First-principles data

Task: estimate the r²SCAN ΔSCF on r²SCAN+rVV10 geometries result for a Mo atom (bonded to 10 C, and to 3 Mo of the surface) of intact adsorbed Mo(C6H6)2 on bare Mo(110) (coverage 0.89 per nm²) (remark: its lab check passed, but had no case like this; partly dissociated, with a bond stretched by over 18%; at best metastable, as a reacted form is lower; less sure for a transition metal in a compound).
Answer: binding energy E$_b$ of the molybdenum 3d5/2 level with respect to the Fermi energy after calibration to one experimental line 227.98 eV, binding energy offset of the molybdenum 3d5/2 photoemission peak from the substrate's own peak 0.09 eV, Mo 3d5/2 BE shift from the substrate line (initial-state part only) 0.08 eV and Mo 3d5/2 XPS shift due to final-state effects, measured from the substrate's own peak 0.01 eV

Task: estimate the transition-state theory on optB88-vdW//r²SCAN+rVV10 result for Hf(NO3)4 adsorbed on methylated amorphous SiO$_2$ as a model for SiOCH, with 2.8 Si–CH$_3$ nm⁻² and 1.4 OH nm⁻² (1.45 nm² periodic slab, gas held at 10 Pa) (remark: not checked against measurements; one patch of a glass that a learned potential made; the slab may have a lower form).
Answer: log10 of the equilibrium fractional coverage by the intact molecule at 250 °C, ignoring reactions -5.1